DFT results

α-quartz SiO2 (P3221), +1.6% biaxial strain in the (0001) plane
functional: GW (G0W0@PBE)
theoretical electronic band gap: 8.6 eV
observed: unstrained SiO2 (quartz, P3121): band gap = 9.0 eV (approximate)

PdNi$_{7}$Ge$_{4}$Si$_{4}$ (Pm, #6), under biaxial strain of +2.25% in the (001) plane
functional: rVV10
DOS within ~0.4 eV of E$_{F}$: 0.352 states/eV per atom